{"compound": "KN3", "space_group": "R-3m", "method": "rMS-RPBEl", "theoretical band gap [eV]": 4.7}
{"compound": "CoNb₃Zr", "space_group": "R3m, no. 160", "method": "WC", "theoretical band gap [eV]": 0.0}
{"compound": "FeMo", "space_group": "P4/nmm, no. 129", "method": "DFT-HSE06", "remark": "not the ground state", "theoretical band gap [eV]": 0.0}
{"compound": "Al7P2AsSb4", "space_group": "R3m", "method": "DFT-HSE06", "theoretical band gap [eV]": 1.0}
{"compound": "AlGaTe2", "space_group": "Cm", "method": "rVV10", "theoretical band gap [eV]": 0.3}
{"compound": "Ag₄FeSc₅", "space_group": "P4/mmm, no. 123", "method": "WC", "theoretical band gap [eV]": 0.0}
{"compound": "ilmenite CdSnO3", "space_group": "R-3", "measured": "band gap = 3.07 eV (ilmenite)", "method": "DFT-HSE06", "theoretical band gap [eV]": 2.8}
{"compound": "O₉Sc₂Sr₃Zr", "space_group": "P3̄m1, no. 164", "method": "DFT-r2SCAN", "theoretical band gap [eV]": 0.0}
{"compound": "ZrW2S4Se2", "space_group": "P-3m1", "method": "DFT-HSE06", "theoretical band gap [eV]": 0.0}
{"compound": "hawleyite (cadmium monosulfide)", "system": "+3% uniaxial strain along [110], other dimensions held", "measured": "unstrained CdS (sphalerite, F-43m): band gap = 2.42 eV (298 K)", "method": "DFT-r2SCAN", "theoretical band gap [eV]": 1.4}
{"compound": "Cl₆Mg₂Pb", "space_group": "P3̄1m, no. 162", "system": "+3.38% shear strain between [1-100] and [11-20]", "method": "LAK", "theoretical band gap [eV]": 4.9}
{"compound": "InLa₂O₂", "space_group": "I4/mmm, no. 139", "system": "on the lattice of La2BiO2", "method": "v2-sregTM", "theoretical band gap [eV]": 0.0}
{"compound": "HfS₂Se₂Ta", "system": "two-dimensional crystal, +1.2% biaxial strain in its plane", "method": "DFT-r2SCAN", "theoretical band gap [eV]": 0.0}
{"compound": "FeGaHfPd", "space_group": "I4̄m2, no. 119", "system": "+2.4% shear strain between [001] and [110]", "method": "DFT-HSE06", "theoretical band gap [eV]": 0.0}
{"compound": "PdSe₃SnTe", "space_group": "P2₁, no. 4", "system": "+1% uniaxial strain along [010]", "method": "DFT-HSE06", "theoretical band gap [eV]": 0.4}
{"compound": "BaFeTeO6", "space_group": "P312", "method": "DFT-HSE06", "theoretical band gap [eV]": 3.0}